B19 MoRh, +2.4% uniaxial strain along [010], other dimensions held | HISS | calculated band gap 0.0 eV; vs measured: unstrained MoRh (phase not stated): band gap 0 eV (a metal, no gap)
As1 Ga2 In1 N2 (Imm2), +1.5% biaxial strain in the (001) plane, other dimensions held | PBEsol | density of states within about 0.2 eV of the Fermi level 0.160 states/eV per atom | energy relative to the unstrained cell 5.591 meV/atom | mean in-plane stress, positive in tension 3.611 GPa
Ba3 Lu2 O7 (I4/mmm), at 12 GPa | r²SCAN+SOC | density of states within about 0.4 eV of the Fermi level 0.632 states/eV per atom
In1 Li1 Nb1 Te4 Tl1 (I222) | r2SCAN | density 5.842 g/cm³ | mean distance to the nearest neighbour 2.880 Å | lattice constant a 7.110 Å | lattice constant b 8.528 Å | lattice constant c 8.715 Å | mean distance from the Li site to its 14 nearest neighbours 3.794 Å